Task: estimate the HSE06 ΔSCF on r²SCAN geometries result for a Ga atom (with a share of the trapped electrons; neighbours O at 1.84, 1.88 and 1.92 Å; nearest metal Zn at 2.53 Å; 1.54 Å from the defect) at an O vacancy (charge 0; the missing O was bonded to 2 Ga and 2 Zn; nearest metals Ga at 1.5 Å, Zn at 1.5 Å, Ga at 1.9 Å, Zn at 2.9 Å and Ga at 3.5 Å) in amorphous gallium-zinc oxide (1:2 Ga:Zn) (remark: not checked against measurements; a learned potential made the glass).
Answer: Ga 2p core-level binding energy shift relative to the Ga average in the defect-free film -0.66 eV

Q: What does LAK ΔSCF on r²SCAN geometries give for a Ga atom (neighbours O at 1.85, 1.85 and 1.95 Å; H at 1.54 Å; nearest metal In at 2.95 Å; 1.54 Å from the defect) at an O vacancy holding one H (charge -1; as H on metal; the missing O was bonded to 1 In and 2 Ga; nearest metals In at 1.8 Å, Ga at 2.0 Å, Ga at 2.2 Å, Ga at 3.3 Å and Ga at 3.5 Å) in amorphous indium-gallium oxide (1:5 In:Ga) (remark: not checked against measurements; a learned potential made the glass; metals trap two of the electrons, and in HSE06 such forms are almost never as stable as charge +1; without the cell's charged background, about 0.2 eV higher per unit of positive charge)?
A: The Ga 2p core-level binding energy shift relative to the Ga average in the defect-free film is -0.42 eV.

Q: What does LAK ΔSCF on r²SCAN geometries give for a Ga atom (neighbours O at 1.80, 1.81, 1.85 and 1.86 Å; nearest metal Zn at 2.97 Å; 2.17 Å from the defect) at interstitial H (charge +1; as a hydroxyl; nearest metals Ga at 2.2 Å, Zn at 2.3 Å, Zn at 2.3 Å, Zn at 2.7 Å and Zn at 2.8 Å) in amorphous In-Ga-Zn oxide (In:Ga:Zn = 1:3:6) (remark: not checked against measurements; a learned potential made the glass; includes a lasting rearrangement of the glass; without the cell's charged background, about 0.2 eV higher per unit of positive charge)?
A: The Ga 2p core-level binding energy shift relative to the Ga average in the defect-free film is 0.04 eV.

Task: estimate the HSE06 ΔSCF on r²SCAN geometries result for a P monovacancy complexed with Cd substituting for Ga ($\mathrm{V_{P}}$–$\mathrm{Cd_{Ga}}$) in zinc-blende GaP (charge -2, atom: Ga with 3 P at 2.41 to 2.51 Å and 1 Cd at 2.74 Å, 2.1 Å from the defect) (remark: such values missed their lab check, which had only other elements; one k-point can split like atoms by about 0.3 eV).
Answer: Ga 2p BE shift vs. pristine crystal -1.29 eV

Task: estimate the LAK ΔSCF on r²SCAN geometries result for a Ga atom (neighbours O at 1.88, 1.89, 1.93 and 2.16 Å; H at 1.61 Å; nearest metal In at 2.99 Å; 1.61 Å from the defect) at an O vacancy holding two H (charge 0; as two H on metals; the missing O was bonded to 3 Ga; nearest metals Ga at 1.9 Å, Ga at 2.3 Å, Ga at 2.7 Å, Ga at 3.0 Å and Ga at 3.3 Å) in amorphous indium-gallium oxide (1:2 In:Ga) (remark: not checked against measurements; a learned potential made the glass; includes a lasting rearrangement of the glass).
Answer: Ga 2p core-level binding energy shift relative to the Ga average in the defect-free film -0.32 eV

Task: estimate the HSE06 ΔSCF on r²SCAN geometries result for a Ga atom (neighbours O at 1.82, 1.84, 1.88 and 1.88 Å; nearest metal Ga at 3.08 Å) in amorphous InGaZnO4 (cooled at 3 K/ps) (defect-free, quenched sample 6) (remark: not checked against measurements; a learned potential made the glass).
Answer: Ga 2p core-level binding energy shift relative to the Ga average in the defect-free film 0.14 eV

Q: What does HSE06 ΔSCF on r²SCAN geometries give for a Ga atom (neighbours O at 1.84, 1.84 and 1.86 Å; H at 1.67 Å; nearest metal Ga at 3.01 Å; 1.67 Å from the defect) at interstitial H (charge -1; as H on metal; nearest metals Ga at 1.7 Å, Zn at 1.7 Å, Ga at 2.5 Å, In at 3.5 Å and In at 3.6 Å) in amorphous In-Ga-Zn-O (In:Ga:Zn = 2:3:1) (remark: not checked against measurements; a learned potential made the glass; usually not the lowest form at this charge; includes a lasting rearrangement of the glass; without the cell's charged background, about 0.2 eV higher per unit of positive charge)?
A: The Ga 2p core-level binding energy shift relative to the Ga average in the defect-free film is 0.12 eV.

Task: estimate the PBEsol ΔSCF on HSE06 geometries result for a Ga atom (bonded to 3 N at 1.88 to 1.89 Å and 1 F at 2.19 Å; bonded to the added F; 0.9 Å into the GaN from the interface at the Ga face (0001) of GaN) at an N vacancy with added F (charge +2; 1.6 Å into the GaN from the interface at the Ga face (0001) of GaN) in a stack of Al$_{0.25}$Ga$_{0.75}$N coherently grown on (0001)-oriented GaN (remark: atoms' shifts narrowly missed their lab check; one small model of the interface; the alloy is an ordered stand-in).
Answer: Ga 2p core-level shift (CLS) from the mean binding energy inside the GaN in the absence of the defect 1.47 eV, ΔE$_{init}$(Ga 2p) relative to the mean binding energy inside defect-free GaN 1.44 eV and core-hole relaxation part of the Ga 2p chemical shift with respect to the mean line inside the defect-free GaN 0.03 eV

Task: estimate the LAK ΔSCF on r²SCAN geometries result for a Ga atom (with a share of the trapped electrons; neighbours O at 1.88, 1.89 and 1.95 Å; nearest metal Ga at 2.62 Å; 1.5 Å from the defect) at an O vacancy (charge 0; the missing O was bonded to 2 Ga and 1 Zn; nearest metals Ga at 1.5 Å, Ga at 1.5 Å, Zn at 2.3 Å, Ga at 2.9 Å and Ga at 3.3 Å) in amorphous Ga-Zn oxide (Ga:Zn = 2:1) (remark: not checked against measurements; a learned potential made the glass).
Answer: Ga 2p core-level binding energy shift relative to the Ga average in the defect-free film -0.31 eV

Task: estimate the r²SCAN ΔSCF result for a Ga atom (with a share of the trapped electrons; neighbours O at 1.87, 1.93 and 2.10 Å; H at 1.82 Å; nearest metal In at 2.77 Å; 1.59 Å from the defect) at an O vacancy holding one H (charge -1; as H on metal; the missing O was bonded to 2 In and 1 Ga; nearest metals Ga at 1.6 Å, In at 1.7 Å, In at 2.4 Å, Zn at 3.3 Å and Zn at 3.7 Å) in amorphous In-Ga-Zn-O (In:Ga:Zn = 5:1:6) (remark: not checked against measurements; a learned potential made the glass; it may ionize in a larger cell; metals trap two of the electrons, and in HSE06 such forms are almost never as stable as charge +1; without the cell's charged background, about 0.2 eV higher per unit of positive charge).
Answer: Ga 2p core-level binding energy shift relative to the Ga average in the defect-free film -0.48 eV

Q: What does r²SCAN ΔSCF on HSE06 geometries give for a Ga atom (bonded to 3 N at 1.87 to 2.10 Å and 1 Si at 2.47 Å; 1.8 Å from the defect's centre; 1.1 Å into the Al0.25Ga0.75N from the interface at the N face (000-1) of Al0.25Ga0.75N) at an N vacancy (charge -1; 0.8 Å into the Al0.25Ga0.75N from the interface at the N face (000-1) of Al0.25Ga0.75N) in a stack of Si$_{3}$N$_{4}$/Al$_{0.25}$Ga$_{0.75}$N system (polar Al$_{0.25}$Ga$_{0.75}$N orientations) (remark: atoms' shifts narrowly missed their lab check; one small model of the interface)?
A: The defect-induced shift in the Ga 2p binding energy of the same atom is -0.86 eV.

Task: estimate the PBEsol ΔSCF on r²SCAN geometries result for Ga substituting for Ti complexed with Al substituting for Ti ($\mathrm{Ga_{Ti}}$–$\mathrm{Al_{Ti}}$) in rutile TiO$_{2}$ (charge -2, atom: Ga with 6 O at 1.96 to 1.99 Å, part of the defect) (remark: such values missed their lab check, which had only other elements).
Answer: Ga 2p BE shift referenced to the gallium-on-titanium defect with charge -1 0.01 eV

Q: What does LAK ΔSCF on r²SCAN geometries give for a Ga atom (with a share of the trapped electrons; neighbours O at 1.85, 1.91 and 1.97 Å; nearest metal Ga at 2.40 Å; 1.56 Å from the defect) at an O vacancy with one H 2.2 Å away (charge -1; as H on metal; the missing O was bonded to 2 Ga and 1 Zn; the metals nearest to the vacant site are Ga at 1.4 Å, Ga at 1.6 Å, Zn at 2.4 Å, Ga at 2.7 Å and Zn at 3.1 Å) in amorphous gallium-zinc oxide (5:1 Ga:Zn) (remark: not checked against measurements; a learned potential made the glass; metals trap two of the electrons; without the cell's charged background, about 0.2 eV higher per unit of positive charge)?
A: The Ga 2p core-level binding energy shift relative to the Ga average in the defect-free film is -0.56 eV.

Q: What does r²SCAN ΔSCF give for a Ga atom (with a share of the trapped electrons; neighbours O at 1.81, 1.93 and 1.99 Å; nearest metal Ga at 2.66 Å; 1.48 Å from the defect) at an O vacancy (charge 0; the missing O was bonded to 2 Ga and 1 Zn; nearest metals Ga at 1.5 Å, Ga at 1.5 Å, Zn at 2.0 Å, Ga at 2.9 Å and Zn at 3.5 Å) in amorphous In-Ga-Zn-O (In:Ga:Zn = 1:3:2) (remark: not checked against measurements; a learned potential made the glass)?
A: The Ga 2p core-level binding energy shift relative to the Ga average in the defect-free film is -0.02 eV.

Q: What does LAK ΔSCF on r²SCAN geometries give for a Ga atom (with a share of the trapped electrons; neighbours O at 1.86, 1.87 and 1.89 Å; nearest metal Ga at 2.49 Å; 5.09 Å from the defect) at interstitial H (charge -1; as a hydroxyl; nearest metals Zn at 2.3 Å, Ga at 2.6 Å, In at 2.7 Å, In at 2.7 Å and In at 2.8 Å) in amorphous In-Ga-Zn-O (In:Ga:Zn = 1:2:1) (remark: not checked against measurements; a learned potential made the glass; metals trap two of the electrons, and in HSE06 such forms are almost never as stable as charge +1; includes a lasting rearrangement of the glass; without the cell's charged background, about 0.2 eV higher per unit of positive charge)?
A: The Ga 2p core-level binding energy shift relative to the Ga average in the defect-free film is -0.61 eV.